Relaxed structures from a DFT study of SiH2(NEt2)2 adsorbed on amorphous Al2O3 with 7.2 F per nm²

They can include metastable forms and reference structures, such as a clean host or a free molecule. Learned potentials proposed many of the starting structures, and made any amorphous part.

A slab (Al72C8F16H34N2O106Si), relaxed in r2SCAN+rVV10 with the first 104 atoms held:
239
Lattice="14.9465 0 0 -0.4733 14.8365 0 0 0 35" pbc="T T F"
H 10.179 3.767 5
H 2.469 11.185 5
H 1.038 0.044 5.199
H 8.275 7.462 5.199
H 3.041 3.541 5.731
H 10.277 10.959 5.731
O 0.355 0.411 5.761
O 10.582 3.503 5.829
O 7.592 7.829 5.761
O 2.872 10.921 5.829
H 12.92 3.476 6.071
H 5.21 10.895 6.071
O 3.419 3.941 6.52
O 10.655 11.36 6.52
H 5.532 0.909 6.611
H 12.769 8.327 6.611
O 12.959 4.206 6.703
H 6.51 6.627 6.696
O 5.249 11.624 6.703
H 13.746 14.045 6.696
O 0.907 3.279 6.923
O 9.609 5.759 6.856
O 8.144 10.697 6.923
O 1.899 13.177 6.856
O 2.869 1.349 7.008
O 5.553 1.782 7.013
O 10.105 8.767 7.008
O 12.79 9.2 7.013
O 9.796 0.95 7.106
Al 0.861 1.464 7.097
Al 9.611 2.621 7.104
O 7.967 3.343 7.13
Al 11.228 4.802 7.081
O 2.086 8.368 7.106
Al 8.097 8.883 7.097
Al 1.901 10.039 7.104
O 0.257 10.761 7.13
Al 3.518 12.22 7.081
O 6.423 5.827 7.281
O 13.659 13.245 7.281
Al 8.091 5.105 7.485
Al 0.382 12.523 7.485
Al 4.02 2.601 7.626
O 11.853 6.381 7.639
Al 11.257 10.019 7.626
O 4.143 13.8 7.639
O 14.057 1.818 7.656
O 6.348 9.236 7.656
Al 2.06 4.405 7.78
Al 10.14 7.227 7.85
Al 9.296 11.824 7.78
Al 2.43 14.646 7.85
Al 14.329 3.701 7.858
Al 6.62 11.12 7.858
O 3.364 5.818 8.201
O 10.601 13.236 8.201
Al 6.812 2.434 8.336
O 10.482 3.667 8.326
Al 14.049 9.853 8.336
O 2.772 11.086 8.326
Al 10.332 0.011 8.432
O 1.192 0.202 8.424
Al 2.622 7.429 8.432
O 8.428 7.62 8.424
O 5.396 3.583 8.509
O 0.506 5.039 8.528
Al 5.085 5.312 8.5
O 12.633 11.001 8.509
O 7.743 12.458 8.528
Al 12.322 12.73 8.5
O 2.82 3.28 8.972
O 10.057 10.698 8.972
Al 12.64 7.015 9.114
Al 4.93 14.433 9.114
O 6.635 0.832 9.174
Al 13.199 1.683 9.16
O 8.344 5.219 9.245
O 13.872 8.251 9.174
Al 5.489 9.102 9.16
O 0.634 12.637 9.245
O 11.574 0.961 9.329
O 3.864 8.38 9.329
O 13.266 3.426 9.36
O 5.556 10.844 9.36
O 3.74 0.205 9.503
O 10.977 7.623 9.503
O 8.234 2.634 9.619
O 0.524 10.053 9.619
Al 7.493 6.851 9.739
O 1.411 7.275 9.674
Al -0.216 14.27 9.739
O 8.648 14.694 9.674
Al 9.451 3.925 9.782
Al 1.741 11.344 9.782
O 5.783 6.028 9.955
O 13.02 13.446 9.955
O 13.334 5.786 10.122
O 5.624 13.205 10.122
Al 0.323 5.853 10.183
Al 7.559 13.271 10.183
O 14.385 0.993 10.252
O 6.675 8.411 10.252
Al 7.978 1.094 10.604
Al 0.268 8.512 10.604
Al 2.635 3.571 10.681
Al 12.523 4.329 10.689
Al 9.872 10.99 10.684
Al 4.821 11.748 10.71
O 10.741 4.412 10.884
O 3.033 11.829 10.887
Al 2.874 0.312 11.042
Al 11.031 0.941 11.044
Al 10.113 7.733 11.043
Al 3.324 8.365 11.043
O 1.091 4.446 11.209
O 8.532 6.926 11.225
O 8.333 11.865 11.211
O 0.817 14.348 11.226
O 9.534 1.717 11.53
O 2.734 2.006 11.469
O 1.823 9.13 11.529
O 9.974 9.425 11.474
O 7.219 14.531 11.64
O 12.345 2.01 11.662
O 3.96 4.279 11.657
Al 5.169 5.695 11.685
O -0.033 7.121 11.651
O 4.635 9.434 11.654
O 11.2 11.694 11.666
Al 12.412 13.111 11.69
Al 13.982 1.246 11.905
Al 6.269 8.666 11.903
O 3.697 6.905 11.981
O 10.935 14.322 11.988
O 11.176 6.809 12.105
O 3.461 14.229 12.102
O 5.372 1.945 12.299
O 6.644 4.777 12.325
O 12.603 9.353 12.311
O 13.885 12.189 12.336
O 12.679 4.548 12.507
O 4.976 11.972 12.534
O 6.184 7.086 12.585
O 13.425 14.503 12.588
Al 10.839 5.006 12.693
Al 7.775 6.253 12.745
Al 3.154 12.434 12.711
Al 0.075 13.672 12.753
Al 3.717 2.822 12.938
F 9.076 4.997 12.904
O 6.684 9.987 12.943
Al 10.949 10.24 12.948
F 1.376 12.42 12.909
O 14.384 2.576 12.951
Al 0.685 3.861 12.961
Al 7.912 11.281 12.964
Al 6.374 3.205 13.051
Al 13.61 10.615 13.054
Al 4.864 0.456 13.191
Al 12.093 7.876 13.21
Al 9.395 2.155 13.27
Al 1.689 9.575 13.267
Al 12.498 2.83 13.373
Al 0.206 7.039 13.389
Al 4.789 10.267 13.358
Al 7.438 14.422 13.375
O 10.746 3.233 13.476
O 3.03 10.652 13.476
O 7.767 2.423 13.589
O 0.044 9.786 13.569
O 2.078 3.136 13.685
Al 3.435 7.183 13.725
O 9.304 10.544 13.693
Al 10.659 14.597 13.73
O 0.043 5.285 13.781
O 7.294 12.691 13.808
O 9.481 0.389 13.859
O 1.783 7.807 13.863
O 8.671 7.185 14.033
O 13.481 7.164 14.026
O 0.963 14.612 14.039
O 5.781 14.602 13.98
O 3.674 1.362 14.075
F 4.988 3.646 14.055
Al 13.146 5.394 14.117
O 10.903 8.777 14.087
F 12.228 11.053 14.066
F 12.137 1.166 14.171
F 4.433 8.584 14.155
Al 5.449 12.834 14.312
O 11.317 5.744 14.368
O 3.596 13.168 14.387
Al 1.988 1.465 14.666
F 3.815 5.892 14.652
Al 9.215 8.876 14.657
F 11.032 13.307 14.661
F 13.022 3.774 14.862
F 5.293 11.106 14.864
Al 9.787 6.252 15.136
Al 2.077 13.683 15.153
F 0.803 2.009 15.703
F 8.036 9.392 15.719
F 9.011 4.959 15.815
F 1.285 12.406 15.843
H 5.464 1.862 16.008
H 5.864 13.147 16
F 2.714 0.247 16.137
F 9.953 7.634 16.136
H 7.008 2.677 16.347
H 7.358 0.279 16.588
H 8.445 12.513 16.707
C 6.204 2.079 16.781
H 3.908 12.483 17.294
C 6.768 0.791 17.357
Si 5.265 13.053 17.425
H 5.721 2.689 17.546
H 6.669 10.088 17.458
H 8.737 10.982 17.518
C 8.66 12.057 17.678
H 4.982 10.396 17.816
N 5.265 14.694 17.815
H 9.631 12.424 18.015
H 7.469 1.024 18.169
C 5.998 10.534 18.199
N 6.231 11.982 18.306
H 4.248 1.208 18.413
C 7.58 12.399 18.699
C 4.797 0.354 18.821
H 7.552 13.479 18.868
H 3.575 14.41 18.99
H 5.862 8.763 19.408
C 6.132 9.813 19.531
H 7.822 11.949 19.667
H 7.156 9.841 19.907
H 6.162 1.547 20.02
C 5.455 0.726 20.142
H 5.476 10.255 20.283
H 5.519 14.709 20.561
H 4.701 1.046 20.863

The free adsorbate (C8H22N2Si), relaxed in r2SCAN+rVV10:
33
C8H22N2Si
Si -0.138 0.558 -1.224
H 0.976 0.814 -2.179
H -1.447 0.935 -1.834
C 1.905 -2.688 -0.502
C 0.983 -1.996 -1.5
N 0.009 -1.113 -0.876
C -0.995 -1.745 -0.029
C -1.963 -2.651 -0.782
H 2.425 -1.951 0.115
H 1.358 -3.359 0.161
H 2.652 -3.286 -1.028
H 1.582 -1.393 -2.185
H 0.484 -2.754 -2.119
H -0.512 -2.313 0.777
H -1.555 -0.947 0.47
H -1.451 -3.503 -1.231
H -2.464 -2.098 -1.579
H -2.723 -3.044 -0.104
C 0.823 0.633 2.333
C 1.089 1.436 1.064
N -0.07 1.527 0.185
C -1.05 2.545 0.53
C -0.652 3.954 0.1
H 0.569 -0.397 2.079
H -0.006 1.056 2.902
H 1.703 0.623 2.98
H 1.437 2.443 1.326
H 1.911 0.969 0.512
H -2.001 2.282 0.059
H -1.228 2.526 1.612
H -1.401 4.683 0.416
H 0.304 4.248 0.536
H -0.556 4.006 -0.986
